Computed values

Compound & Symmetry & Theory & Other spins edge below the valence band top [eV] & Other spins edge above the conduction band bottom [eV] \\
\hline
C12H24MnN6O8 & No. 2 & r2SCAN+rVV10 & 1.43 & 0.04 \\
MnSnRuO6 & No. 102 & r2SCAN+U & 0.53 & 1.13 \\
MgMnSnF6 & No. 149 & r2SCAN+U & 0.75 & 0.23 \\
PuBrF2 & No. 63 & r2SCAN+U & 1.29 & 1.57 \\
BaVMo2O8 & P-3m1 & r2SCAN+U & 3.44 & 0.10 \\
Na3LiCuTeO6 & C2 & r2SCAN+U & 0.15 & 0.77 \\
LiAgNpCl6 & No. 163 & r2SCAN+U & 0.00 & 0.71 \\
SrInMoF6 & P-31c & r2SCAN+U & 0.47 & 0.05 \\
Rb2CuMnS4 & No. 70 & r2SCAN+rVV10 & 0.19 & 1.02 \\
Cs2HgPu3O12 & No. 2 & r2SCAN+U & 0.13 & 0.27 \\
RbPaCl14 & No. 1 & r2SCAN+rVV10 & 0.00 & 1.91 \\
Cs2MgPu2Se6 & No. 12 & r2SCAN+rVV10 & 0.49 & 1.40 \\
Ba3Rh2RuO9 & No. 160 & DFT (r2SCAN) & 0.13 & 0.64 \\
Mo4O4(PO4)5 & No. 9 & r2SCAN+U & 1.22 & 0.03 \\
FeNF2 & No. 12 & r2SCAN+U+rVV10 & 1.56 & 0.07 \\
C22H30N12NiO8 & No. 2 & r2SCAN+rVV10 & 0.56 & 0.02 \\
K3Ce3ThSe8 & No. 166 & r2SCAN+rVV10 & 0.03 & 0.04 \\
CsNpVBr6 & No. 149 & r2SCAN+U & 1.70 & 0.80 \\
Cs2RbV3F12 & No. 2 & r2SCAN+U & 3.39 & 1.23 \\
CuMg30CrO32 & No. 123 & r2SCAN+U & 0.03 & 0.79 \\
MgAl2VO6 & No. 1 & r2SCAN+U & 1.38 & 0.77 \\
KMo5O13 & No. 4 & r2SCAN+U & 1.62 & 0.73 \\
Mg3MnO2(BO3)2 & No. 12 & r2SCAN+U & 0.12 & 0.75 \\
C12H8Eu2N4O14 & C2/c & r2SCAN+rVV10 & 0.03 & 3.10 \\
Mg2MnHfO6 & No. 146 & r2SCAN+U & 0.17 & 1.10 \\
CrSnMoO6 & No. 102 & r2SCAN+U & 0.82 & 0.83 \\
C14H13CuN3OS & P-1 & r2SCAN+rVV10 & 0.07 & 0.74 \\
C18H28CoN6O12 & No. 2 & r2SCAN+rVV10 & 0.39 & 0.00 \\
Yb2NpO6 & P42/mnm & r2SCAN+U & 0.31 & 1.60 \\
MgV4O4(PO4)4 & No. 2 & r2SCAN+U & 0.81 & 0.15 \\
La2CoMnO6 & No. 12 & r2SCAN+U & 0.18 & 0.74 \\
CsNpI4 & C2/c & r2SCAN+U & 0.48 & 0.80 \\